Simulation summary

Calculations on a neutral O vacancy (next to 1 Lu, 1 Sc and 1 Ta) in LuScTa2O8 in P2 (24-atom cell, from the pure elements) with r²SCAN yield a defect formation enthalpy ΔHf of 7.21 eV.